Calculated properties

amorphous SiO2 with 4.1 OH per nm², band of the antisymmetric Si-O stretch of O bonded to C and Si (mixed with the O-C stretch of CH3 bonded to O; one mode per cell) at the reacting site after the step O-H* + SiPh(OMe)3 → O-SiPh(OMe)2* + MeOH, 1.5 nm² cell; GGA-PBEsol (remark: such values missed their lab check in r2SCAN+rVV10; one small patch, and a learned potential made the glass; the product may have lower forms); ω_harm 818 1/cm